Formula & Space group & Method & Formation energy [eV per atom] \\
\hline
trigonal InBi$_{4}$Se$_{7}$ & P-3m1 & rev-vdW-DF2 & -0.38 \\